[r²SCAN] N4NaSi6 [P1], neutral missing N atom, N-rich limit: formation enthalpy = 4.4 eV
[r²SCAN] B4ReU [Pbam]: computed band-gap energy = 0.0 eV